* T-phase (P42/nmc) ZrO2 (112) film with 8 layers of metal ions and vacuum on both sides, orientation given for a 3.6 × 3.6 × 5.2 Å bulk cell, top and bottom each with 1 × (O exchanged for 2 Cl) per 37 Å²: one-shot HSE06 on r2SCAN+rVV10 orbitals and geometries (remark: not checked against measurements; the bare film is only metastable; it may have no barrier to the lower form; only metastable) energy of the exchange reaction between the bare film and HCl, evolving H2O, per O replaced by 2 Cl (negative if exothermic) -2.541 eV, IP − IP_bare (each from the bulk valence band edge and averaged over both faces) 2.07 eV